Calculated properties

* CaGaAlAs₂ (R3m), temperature: 300, grain: 50: r2SCAN+rVV10 lattice thermal conductivity in its best direction at 300 K by the Boltzmann equation in r2SCAN 7.55 W/(m K), mean lattice thermal conductivity with one isotope of each element at 300 K by the Boltzmann equation in r2SCAN 7.22 W/(m K), share of the heat-carrying phonons' scattering that is by four-phonon collisions at 300 K by the Boltzmann equation in r2SCAN 6 %, free path beyond which half of the heat is carried at 300 K by the Boltzmann equation in r2SCAN 58.9 nm, share of the lattice thermal conductivity in r2SCAN with dispersion forces at 300 K that is left in grains of 50 nm 49 %
* Pb₂HgO₂F₂ (C2/m): r2SCAN+rVV10 (remark: without LO-TO splitting) top optical phonon 597 cm⁻¹
* ZrNbO₂Cl₄ (P1̄): the Bethe-Salpeter equation (on r2SCAN's bands) binding energy of the lowest singlet exciton by the Bethe-Salpeter equation 0.995 eV, separation of the first bright exciton from the lowest singlet 538 meV, total oscillator strength of the first bright exciton 0.89 per nm³, best-polarised oscillator strength of the first bright exciton 2.7 per nm³, height of the lowest singlet exciton above the lowest triplet 392.0 meV
* Ga₃AsO₆ (Pm): DFT-r2SCAN electronic permittivity 3.64
* Zr₅CdBi₃ (P6₃/mcm): a learned potential, quasi-harmonic to first order, on a structure that the potential relaxed and DFT didn't thermal expansion along c at 300 K by a learned potential 9.5 10⁻⁶/K
* Ba4ZnTiTa2O12 (P4/mmm): DFT-r2SCAN net moment 0.00 μB per atom
* Fe2Se3 (Cc): DFT-r2SCAN density 4.74 g/cm³, cohesive energy 3.70 eV/atom
* AgGaBr4 (I41/a): r2SCAN+rVV10 (remark: without LO-TO splitting) top optical phonon 290 cm⁻¹
* Pb₅Bi₂O₄F₈ (P1̄): r2SCAN+rVV10 volume 17.9 Å³ per atom
* Li₃MgPd₂Ge₂ (P3m1): r2SCAN, from the optical spectrum plasma energy of the free electrons 5.09 eV
* FePdH₂ (P4̄m2): DFT-r2SCAN density 7.76 g/cm³, energy above competing phases 116 meV/atom, cohesive energy 3.30 eV/atom, states at Fermi level 0.21 per eV per atom
* stannous tungstate (I4₁/a): the Bethe-Salpeter equation (on r2SCAN's bands) binding energy of the lowest singlet exciton by the Bethe-Salpeter equation 0.397 eV, height of the first bright exciton above the lowest singlet 0.000 meV, total oscillator strength of the first bright exciton 4.64 per nm³